First-principles data

r2SCAN predicts that Ca3Ni6Pd2Pt [R-3m, rhombohedral] has a size of the spin moment per nickel atom with spin-orbit interaction included of 0.51 μB and a total m_s (with SOC) of 2.76 μB per formula unit.

r2SCAN predicts that BaCuGa6 [P4/mmm, tetragonal] has an elastic tensor component C11 of 106 GPa, an elastic tensor component C12 of 41.5 GPa, an elastic tensor component C13 of 38.5 GPa, an elastic tensor component C33 of 138 GPa, an elastic tensor component C44 of 43.9 GPa and an elastic tensor component C66 of 35.9 GPa.

r2SCAN predicts that Ba7In13 [P-3m1, trigonal] has an E_f of -0.6 eV atom⁻¹.

r2SCAN + spin-orbit coupling gives CrVO4 [C2/m] an orbital moment μ_L of Cr for b-axis magnetisation of -0.028 μB, an orbital moment μ_L of V for b-axis magnetisation of -0.005 μB, a m_L(Cr) with the spin axis along [1 0 0.44] of -0.027 μB and a m_L(V) with the spin axis along [1 0 0.44] of -0.005 μB.

r2SCAN gives YMg5Pt [Cmcm, orthorhombic] a N(E_F) of 0.41 per eV per atom.

HSE06 gives Ag3PtBr6F2 [C2/m, monoclinic] a calculated minimum direct band gap of 0.05 eV.

r2SCAN gives Mn3Ru [Cmcm] a d ln M/d ln V of 0.73 and a K of 125 GPa.

r2SCAN+U+rVV10 predicts that MnGe5Cl12 [C2/m, monoclinic] has a hole effective mass at 2° from the a axis of 1.8 mₑ, a hole effective mass along the b axis of 1.9 mₑ and a hole mass 2° off the ab-plane normal of 9.5 mₑ.

r2SCAN predicts that BaMgAsF [P4/nmm, tetragonal] has a F 2p PDOS per atom integrated over occupied states of 5.7 and an occupied F 2p band center relative to the valence band maximum of -5.18 eV.

r2SCAN gives La2ScCrS6 [P21/c] an absolute value of the nuclear quadrupole coupling constant of scandium of 7.40 MHz, a frequency of the uppermost Sc NQR line of 1.53 MHz, a V_zz at the Cr nucleus of 1.95 ×10²¹ V/m², a quadrupole asymmetry parameter for chromium of 0.19, an absolute value of the nuclear quadrupole coupling constant of chromium of 7.08 MHz and a frequency of the uppermost Cr NQR line of 3.56 MHz.

r2SCAN+rVV10 gives the 119Sn Mössbauer spectrum of Al2SnSe4 [I4/m, tetragonal] a Sn Mössbauer shift δ (w.r.t. CaSnO3 or SnO2) of 3.98 mm/s, a Sn quadrupole splitting of -2.56 mm/s, a V_zz at the Sn nucleus of 30.9 ×10²¹ V/m² and a quadrupole asymmetry parameter for tin of 0.00.

r2SCAN+rVV10 shifted to the HSE06 gap predicts that In3AsP2 [Cc] has a calculated E_onset − E_g of 0.05 eV, a direct absorption edge (α = 10 μm⁻¹) of 2.45 eV, an absorption coefficient at 589 nm from direct transitions of 6.5 per μm and an ideal solar cell efficiency η (thickness L = 0.5 μm, direct absorption) of 30.0 %.

r2SCAN predicts that Ba5Pd2AlO11 [Pnma, orthorhombic] has a mean Bader atomic volume of barium of 23.4 Å³, a mean Bader atomic volume of palladium of 10.4 Å³, a mean Bader atomic volume of aluminum of 3.4 Å³ and a mean Bader atomic volume of oxygen of 14.4 Å³.

r2SCAN+rVV10 gives Rb2Y2US6 [C2/m, monoclinic] a hole effective mass along the b axis of 39 mₑ.

r2SCAN gives CrNi9Si2 [P4/mmm, tetragonal] an elastic tensor component C11 of 313 GPa, an elastic tensor component C12 of 185 GPa, an elastic tensor component C13 of 180 GPa, an elastic tensor component C33 of 313 GPa, an elastic tensor component C44 of 146 GPa and an elastic tensor component C66 of 145 GPa.

r2SCAN gives Cs4OsO6 [R-3c, rhombohedral] a mean atoms-in-molecules (AIM) charge on Cs of 0.87 e, a mean atoms-in-molecules (AIM) charge on Os of 2.91 e and a mean atoms-in-molecules (AIM) charge on O of -1.07 e.